Computed values

At the AM05 level, ZrLi [Pm-3m, no. 221] shows a D(E) averaged from about 0.2 eV below to about 0.2 eV above E<sub>F</sub> of 1.016 states/eV per atom and a Fermi-surface average of v<sub>F</sub> of 3.289 10⁵ m/s.
At the PET-OMat-S (machine-learned potential) level, Ti<sub>2</sub>MoWFe<sub>8</sub> [P3m1, no. 156] shows a wavenumber of the lowest-lying optical phonon at the Brillouin zone centre (negative if imaginary) of 80.94 cm^-1.
At the r2SCAN level, cubic V<sub>3</sub>Si shows a lattice parameter a of 4.682 Å, a crystallographic density D<sub>x</sub> of 5.853 g/cm^3 and an avg. NN distance r<sub>NN</sub> of 2.410 Å. When it is measured, a = 4.728 Å (A15) and the density is 5.67 g/cm³ (X-ray).
At the GFN1-xTB (tight binding) level, GeSi<sub>5</sub>N<sub>8</sub> [I-4, no. 82] ([110] axis strained uniaxially by -2%) shows a computed bandgap energy of 3.74 eV.
At the vdW-DF2 level, Mg<sub>3</sub>HgSTe<sub>3</sub> [Pmm2, no. 25] ([100] axis strained uniaxially by -0.5%) shows a reciprocal of the direction-averaged inverse hole effective mass of 0.339 m0.
According to SCAN, Na<sub>2</sub>BiSbO<sub>6</sub> [R3, no. 146] (biaxially strained by -1% in the (0001) plane) (remark: doubtful: the cell isn't fully relaxed) has an effective mass of electrons of 0.45 m0.
At the MACE-MPA-0 (machine-learned potential) level, Ru<sub>4</sub>Ni<sub>4</sub>Ge<sub>3</sub>Si<sub>5</sub> [Pm, no. 6] shows a formation energy per atom of -0.44 eV/atom.
At the PBEsol level, K<sub>2</sub>Zn<sub>6</sub>O<sub>7</sub> [P4<sub>2</sub>/mnm, no. 136] (biaxially strained by -0.8% in the (001) plane) (remark: doubtful) shows a reciprocal of the direction-averaged inverse hole effective mass of 1.099 m0.
At the r2SCAN level, Si<sub>3</sub>GeN<sub>4</sub>SeO [P1, no. 1] (P1 ordering, 38% unlike pairs) shows a computed bandgap energy of 3.86 eV.
At the PET-OMAD-S (machine-learned potential) level, NbC [P6<sub>3</sub>/mmc, no. 194] (fixed NbN cell) shows a C<sub>44</sub> of 171.7 GPa, a Voigt-Reuss-Hill Poisson ratio ν<sub>VRH</sub> of 0.281, an aggregate compressional wave velocity V<sub>P</sub> of 8.822 km s⁻¹, an isotropic aggregate V<sub>S</sub> of 4.868 km s⁻¹ and a Θ<sub>D</sub> (elastic) of 733.4 K. In experiments on unstrained NbC (Fm-3m), the Poisson's ratio is 0.22 (298 K) and the Debye temperature is 761 K (calorimetric, per gram-atom basis, average or preferred value, low-temperature heat capacity).
According to PBE0@PBE, InAl2N3 [P3m1] (-1.5% biaxial strain in the (0001) plane) has a computed minimum direct band gap of 2.905 eV.
At the PBEsol level, Fe<sub>3</sub>Al [Fm-3m, no. 225] shows an average volume per atom of 11.5 Å^3/atom.